First-principles data

HfZrGe2S2 in P4mm, tetragonal, neutral Zr vacancy, 24-atom cell by TPSS => average DOS within approximately ±0.4 eV of the Fermi level 0.214 states/eV per atom
marcasite-type CuSe2, (100) surface plane, 10.1 Å film by DFT-r2SCAN (remark: doubtful: it includes the strain energy of another functional's geometry) => surface energy γ 0.5 J m-2
YIn2N3 in Immm, (010) surface, 7.2 Å film by DFT-PBEsol => conduction band minimum below the vacuum level 3.7 eV
Cs2Y2Cd2Te5Se in Amm2, orthorhombic by PET-OMat-S+D3(BJ) (machine-learned potential) => E_f -1.1 eV atom⁻¹